Formula & Space group & Functional & Remark & Energy of formation [eV/atom] \\
\hline
trigonal Re1 S6 Se2 W3 & P3m1 & SevenNet-0 (machine-learned potential) & doubtful: it includes the strain energy of another functional's geometry & -0.66 \\